Simulation summary

compound, system, theory, remark, total spin moment in charge state 0 [μ_B], minimum gallium–gallium separation across the vacancy in the 0 charge state [Å], "highest Hirshfeld atomic spin density, on Ga, q = 0 [μ_B]"
N vacancy near the interface of Al0.25Ga0.75N strained in-plane to the GaN(0001) lattice, "d = 0.9 Å from interface 2 into GaN, (000-1) N-face of GaN abutting Al0.25Ga0.75N, NN: 1 Al + 3 Ga", HSE, one site in one model, 1, 2.89, 0.20